hafnium selenide (HfSe₃) (P2₁/m), (103̄) surface
functional: r2SCAN+rVV10
surface energy γ: 0.3 J/m²